Simulation summary

F7 La1 Si1 (#11) was studied in r²SCAN shifted to the HSE06 gap, where its threshold energy for direct absorption of 1 per micrometer equals 9.70 eV, its theoretical absorption edge offset above Eg equals 0.06 eV, its threshold energy for direct absorption of 10 per micrometer equals 10.01 eV, its direct-transition absorption coefficient α(589 nm) equals 0.00 per μm and its limiting efficiency of a 0.5-micrometre-thick solar cell based on the direct absorption spectrum equals 0.0 %.